According to HSE06 on r²SCAN geometries, one impact of a neutral 50 eV Ar atom on dimerized Si(100) (2×1) with a single Br chemisorbed on every dimer atom (incident at 55° from the normal, on a line that passes 1.80 Å from Br 2.1 Å above the top and 1.84 Å from Br 2.1 Å above the top, slab at 0 K, at the moment of the greatest force on the projectile) (remark: not checked against measurements; one trajectory, not a mean) has a potential energy V (zero for the slab at rest with the projectile far away) of 22.48 eV.
At the PBEsol on r²SCAN geometries level, one impact of a neutral 50 eV Ar atom on reconstructed clean β-Si3N4(0001) (off-normal angle 30°, line of incidence missing N at 1.7 Å below the top by 0.99 Å and Si at 1.9 Å below the top by 1.98 Å, substrate at 0 K, at the time of maximum projectile force) (remark: not checked against measurements; one trajectory, not a mean) shows a potential energy V (zero for the slab at rest with the projectile far away) of 20.41 eV.
At the r²SCAN+rVV10 on r²SCAN geometries level, one impact of a neutral 50 eV Ar atom on adsorbate-free Si0.5Ge0.5(100) with p(2×2) dimer buckling (incident along the normal, aimed at a point 0.1 Å from the highest Si atom, on a line that passes 0.10 Å from Si 0.9 Å below the top and 1.97 Å from Ge 3.1 Å below the top, slab at 0 K, at the moment of the greatest force on the projectile) (remark: not checked against measurements; one trajectory, not a mean) shows a potential energy V (zero for the slab at rest with the projectile far away) of 23.28 eV.
According to RPBE on r²SCAN geometries, one impact of a neutral 50 eV Ar atom on amorphous SiO2 with 2.1 OSiMe3 and 2.1 OH per nm² (incident along the normal, on a line that passes 1.65 Å from H 1.5 Å above the top and 0.92 Å from O 1.2 Å below the top, slab at 0 K, at the moment of the greatest force on the projectile) (remark: not checked against measurements; one trajectory, not a mean; a learned potential made the glass) has a potential energy V (zero for the slab at rest with the projectile far away) of 12.31 eV.